FePt2B [Pnma], in the FeCo2B lattice by DFT (r2SCAN) -> net magnetization 0.57 Bohr magnetons per atom